Computed values

At the HISS level, Cl added to a threefold-coordinated C atom (bonded to three Si) near the interface of SiO2 with the polar surfaces of 4H-SiC (0.9 Å deep in 4H-SiC, interface 2, C-face (000-1) 4H-SiC/SiO2) (remark: one site in one model; the site was built around H, so may be tight; a lower structure may be missing; not checked against measurements) shows a passivation energy (negative if exothermic) relative to molecular Cl2, for E_F at the 4H-SiC mid-gap of 0.50 eV and a passivation energy using HCl, liberating 1/2 H2, negative when exothermic, with E_F at gap centre of 4H-SiC of 1.52 eV.